Crystal & Case & Theory & Remark & Result \\
\hline
otherwise H-covered Ge(110) & reaction BH3(g) → BH2* + H* (dissociative adsorption) at two bonded surface atoms (bare Ge and bare Ge), 1.36 nm² cell & transition-state theory on HSE06-D3(BJ)//r2SCAN+rVV10 & r2SCAN+rVV10 missed its lab check on barriers & log10 of the rate constant in s⁻¹ from the start of the path at 300 °C 10.2; log10 of the rate constant in s⁻¹ from the start of the path at 400 °C 10.5; log10 of the rate constant in s⁻¹ from the start of the path at 500 °C 10.7 \\
Ge(001)-(2×1):H & reaction H* + H* → H2(g) (recombinative desorption) at the two atoms of one dimer (Ge-H and Sn-H), slab model with a 2.56 nm² lateral cell & transition-state theory on rev-vdW-DF2//r2SCAN+rVV10 & r2SCAN+rVV10 missed its lab check on barriers; a higher saddle may lie on the way; the surface rearranged as it relaxed & log10 of the rate coefficient for crossing the barrier, in s⁻¹, at 300 °C 0.5; log10 of the rate coefficient for crossing the barrier, in s⁻¹, at 400 °C 2.4; log10 of the rate coefficient for crossing the barrier, in s⁻¹, at 500 °C 3.9 \\
clean silicon (001) 2×1 surface under an equibiaxial in-plane strain of −3.0% & reaction Pb (adatom) + Si (top layer) → Pb (top layer) + Si (adatom) (an adatom's exchange into the top layer), slab model with a 2.22 nm² lateral cell & transition-state theory on r2SCAN+rVV10 & not checked against measurements; a structure isn't fully relaxed & log10 of the rate coefficient for crossing the barrier, in s⁻¹, at 400 °C 2.4; log10 of the rate coefficient for crossing the barrier, in s⁻¹, at 600 °C 4.8; log10 of the rate coefficient for crossing the barrier, in s⁻¹, at 800 °C 6.3; log10 of the rate coefficient for crossing the barrier, in s⁻¹, at 1000 °C 7.4 \\
α-cristobalite SiO2(101) with 4.9 single silanols per nm² & etch step (*O)2Si(OH)2 + H2O(g) + H2O(g) → (*O)Si(OH)3 + *OH + H2O(g) (H2O breaking the Si-O back bond, with a second H2O as the proton's relay; once the site has reacted with 1 H2O), 1.63 nm² cell & transition-state theory on r2SCAN+rVV10 & this method missed its lab check on barriers; a higher saddle may lie on the way & log10 k_ads→TS (s⁻¹) at 25 °C, adsorbed state as reactant -7.6; log10 k_ads→TS (s⁻¹) at 250 °C, adsorbed state as reactant 0.7; log10 k_ads→TS (s⁻¹) at 600 °C, adsorbed state as reactant 5.1 \\
H/Si(110) surface, H-covered everywhere but the reaction site & reaction Cl* + H* → HCl(g) (recombinative desorption) at two bonded surface atoms (Si-Cl and Ge-H), slab model with a 1.25 nm² lateral cell & transition-state theory on HSE06-D3(BJ)//r2SCAN+rVV10 with a ωB97M-V cluster correction & r2SCAN+rVV10 missed its lab check on barriers; the products lie above the transition state & log10 of the rate coefficient for crossing the barrier, in s⁻¹, at 400 °C -5.3; log10 of the rate coefficient for crossing the barrier, in s⁻¹, at 600 °C -1.0; log10 of the rate coefficient for crossing the barrier, in s⁻¹, at 800 °C 1.7; log10 of the rate coefficient for crossing the barrier, in s⁻¹, at 1000 °C 3.6 \\
Si(001)-(2×1), bare except at the reaction site & reaction BCl* → B* + Cl* (decomposition of an adsorbed fragment; the group's Cl moves to a surface Si atom that is two bonds from its site) bridging the two atoms of one dimer (Si and Si), slab model with a 2.36 nm² lateral cell & transition-state theory on HSE06-D3(BJ)//r2SCAN+rVV10 & r2SCAN+rVV10 missed its lab check on barriers & log10 of the rate coefficient for crossing the barrier, in s⁻¹, at 400 °C 3.2; log10 of the rate coefficient for crossing the barrier, in s⁻¹, at 600 °C 5.3; log10 of the rate coefficient for crossing the barrier, in s⁻¹, at 800 °C 6.6; log10 of the rate coefficient for crossing the barrier, in s⁻¹, at 1000 °C 7.5 \\
H-covered 4H-SiC(000-1) with bilayer steps, apart from the reacting sites & reaction C3H8(g) → CH(CH3)2* + H* (dissociative adsorption; CH(CH3)2 goes to the Si atom and H to the C atom) at an atom of a step's edge and a top atom bonded to it (bare Si and bare C), slab model with a 2.62 nm² lateral cell & transition-state theory on ωB97M-V//r2SCAN+rVV10 & r2SCAN+rVV10 missed its lab check on barriers & log10 k_ads→TS (k in s⁻¹) at 1100 °C 7.1; log10 k_ads→TS (k in s⁻¹) at 1350 °C 8.1 \\
hydroxylated monoclinic-phase ZrO2 (001), bridging OH site density 7.5 per nm² & reaction O-H* + Zr(NEtMe)4 → O-Zr(NEtMe)3* + HNEtMe (first ligand exchange), slab model with a 1.07 nm² lateral cell & transition-state theory on ωB97M-V//r2SCAN+rVV10 & r2SCAN+rVV10 missed its lab check on barriers; crowded by its periodic images; the products lie above the transition state & log10 k_ads→TS (k in s⁻¹) at 100 °C 11.9; log10 k_ads→TS (k in s⁻¹) at 200 °C 12.1 \\
clean silicon (001) 2×1 surface under an equibiaxial in-plane strain of −1.5% & reaction Ga (second layer) + Si (top layer) → Ga (top layer) + Si (second layer) (direct exchange between the top two layers; the two bonded atoms swap places directly, with no adatom or vacancy to help), slab model with a 2.29 nm² lateral cell & transition-state theory on HSE06-D3(BJ)//r2SCAN+rVV10 & not checked against measurements; its electronic state is in doubt & log10 of the rate constant in s⁻¹ from an intermediate at 400 °C 4.3; log10 of the rate constant in s⁻¹ from an intermediate at 600 °C 6.4; log10 of the rate constant in s⁻¹ from an intermediate at 800 °C 7.7; log10 of the rate constant in s⁻¹ from an intermediate at 1000 °C 8.6 \\
In0.25Ga0.75N (0001) face covered with adsorbed hydrogen & reaction Mg(C5H5)2(g) + H* → MgC5H5* + C5H6(g) (exchange with a surface group; the molecule's C atom bonds to the surface group's H atom, and the rest of the molecule stays on the surface) at a surface Ga atom, H on 3 of every 4 surface atoms, 1.11 nm² slab cell & transition-state theory on rev-vdW-DF2//r2SCAN+rVV10 & not checked against measurements; one random arrangement of the alloy; the products lie above the transition state & log10 of the rate constant in s⁻¹ from an intermediate at 700 °C 7.8; log10 of the rate constant in s⁻¹ from an intermediate at 900 °C 8.8; log10 of the rate constant in s⁻¹ from an intermediate at 1100 °C 9.4 \\
(0001)-oriented α-Al2O3 with a hydroxylated surface, 15.3 bridge-bonded OH per nm² & reaction O-H* + Hf(MeCp)2Me(OMe) → O-Hf(MeCp)2(OMe)* + CH4 (first ligand exchange), slab model with a 1.37 nm² lateral cell & transition-state theory on rev-vdW-DF2//r2SCAN+rVV10 & r2SCAN+rVV10 missed its lab check on barriers & log10 k_ads→TS (k in s⁻¹) at 100 °C -9.4; log10 k_ads→TS (k in s⁻¹) at 200 °C -4.6; log10 k_ads→TS (k in s⁻¹) at 300 °C -1.5; log10 k_ads→TS (k in s⁻¹) at 400 °C 0.6 \\
HfF4 surface with (100) orientation & ligand transfer F* + Hacac → acac* + HF, which hands acac to a top Hf atom (originally bonded to 6 F), periodic surface cell, 1.52 nm² in area & transition-state theory on RPBE//r2SCAN+rVV10 & r2SCAN+rVV10 missed its lab check on barriers; the products lie above the transition state & log10 k_ads→TS (s⁻¹) at 150 °C, adsorbed state as reactant 6.4; log10 k_ads→TS (s⁻¹) at 250 °C, adsorbed state as reactant 7.6; log10 k_ads→TS (s⁻¹) at 350 °C, adsorbed state as reactant 8.5 \\
AlN(10-10) fully covered by NH2 on the top Al sites and H on the top N sites, one per site & reaction N-H* + AlBr3 → N-AlBr2* + HBr (first ligand exchange), slab model with a 0.93 nm² lateral cell & transition-state theory on RPBE//r2SCAN+rVV10 & r2SCAN+rVV10 missed its lab check on barriers; the products lie above the transition state & log10 k_ads→TS (k in s⁻¹) at 100 °C 5.5; log10 k_ads→TS (k in s⁻¹) at 200 °C 6.9; log10 k_ads→TS (k in s⁻¹) at 300 °C 7.7; log10 k_ads→TS (k in s⁻¹) at 400 °C 8.3 \\
(0001) surface of ruthenium carrying 6.0 Cl per nm² on the terrace & etch step *RuOCl + *Cl → RuOCl2(g) (the Ru is an adatom, and takes Cl from the terrace), periodic surface cell, 1.01 nm² in area & transition-state theory on r2SCAN+rVV10 & not checked against measurements; a higher saddle may lie on the way; the products lie above the transition state; the saddle may be that of another motion & log10 of the rate coefficient for barrier crossing in s⁻¹ at 25 °C 6.7; log10 of the rate coefficient for barrier crossing in s⁻¹ at 250 °C 9.0; log10 of the rate coefficient for barrier crossing in s⁻¹ at 600 °C 10.2 \\
clean AlAs(110) & reaction Sn (adatom) + Al (top layer) → Sn (top layer) + Al (adatom) (an adatom's exchange into the top layer), 1.36 nm² cell & transition-state theory on RPBE//r2SCAN+rVV10 & not checked against measurements; a structure isn't fully relaxed & log10 of the rate coefficient for crossing the barrier, in s⁻¹, at 400 °C 2.5; log10 of the rate coefficient for crossing the barrier, in s⁻¹, at 550 °C 4.4; log10 of the rate coefficient for crossing the barrier, in s⁻¹, at 700 °C 5.7 \\
β-Si3N4(0001) with 6.0 NH2 and 6.0 NH per nm² & reaction N-H* + N-HfCl3* → (N)2HfCl2* + HCl (later ligand exchange; following N-H* + HfCl4 → N-HfCl3* + HCl; the grafted Hf is bonded to one N and three NH2 of the surface), 1.50 nm² cell & transition-state theory on RPBE//r2SCAN+rVV10 & r2SCAN+rVV10 missed its lab check on barriers; the products lie above the transition state & log10 of the rate coefficient for crossing the barrier, in s⁻¹, at 100 °C 2.8; log10 of the rate coefficient for crossing the barrier, in s⁻¹, at 200 °C 5.2; log10 of the rate coefficient for crossing the barrier, in s⁻¹, at 300 °C 6.8; log10 of the rate coefficient for crossing the barrier, in s⁻¹, at 400 °C 7.9 \\
W(110) surface, no adsorbates or surface termination groups & reaction SiMe3* → SiMe2* + Me* (further dissociation; following SiMe3(NMe2) → SiMe3* + NMe2*; the grafted Si is bonded to three W of the surface), slab model with a 1.13 nm² lateral cell & transition-state theory on r2SCAN+rVV10 & not checked against measurements & log10 of the rate coefficient for crossing the barrier, in s⁻¹, at 100 °C 6.6; log10 of the rate coefficient for crossing the barrier, in s⁻¹, at 200 °C 7.9; log10 of the rate coefficient for crossing the barrier, in s⁻¹, at 300 °C 8.8; log10 of the rate coefficient for crossing the barrier, in s⁻¹, at 400 °C 9.5 \\
otherwise H-covered Si(001)-2×1 & reaction Cl* + H* → HCl(g) (recombinative desorption) at neighbouring atoms of two dimers in one row (Si-Cl and Sn-H), 2.36 nm² cell & transition-state theory on r2SCAN+rVV10 & this method missed its lab check on barriers; the products lie above the transition state; the saddle may be that of another motion & log10 of the rate coefficient for crossing the barrier, in s⁻¹, at 400 °C -2.5; log10 of the rate coefficient for crossing the barrier, in s⁻¹, at 600 °C 1.4; log10 of the rate coefficient for crossing the barrier, in s⁻¹, at 800 °C 3.9; log10 of the rate coefficient for crossing the barrier, in s⁻¹, at 1000 °C 5.6 \\
hydroxylated bixbyite In2O3(111) surface with a bridging OH density of 3.4 nm⁻² & reaction O-H* + InMe3 → O-InMe2* + CH4 (first ligand exchange), slab model with a 1.78 nm² lateral cell & transition-state theory on HSE06-D3(BJ)//r2SCAN+rVV10 & r2SCAN+rVV10 missed its lab check on barriers & log10 k_ads→TS (k in s⁻¹) at 100 °C 2.5; log10 k_ads→TS (k in s⁻¹) at 200 °C 4.8; log10 k_ads→TS (k in s⁻¹) at 300 °C 6.2; log10 k_ads→TS (k in s⁻¹) at 400 °C 7.2 \\
(110) surface of molybdenum carrying 3.6 Cl per nm² on the terrace & etch step *MoO2Cl + *Cl → MoO2Cl2(g) (the Mo is an adatom, and takes Cl from the terrace), periodic surface cell, 1.12 nm² in area & transition-state theory on r2SCAN+rVV10 & not checked against measurements; the products lie above the transition state & log10 of the rate coefficient for barrier crossing in s⁻¹ at 25 °C 1.5; log10 of the rate coefficient for barrier crossing in s⁻¹ at 250 °C 6.3; log10 of the rate coefficient for barrier crossing in s⁻¹ at 600 °C 8.8 \\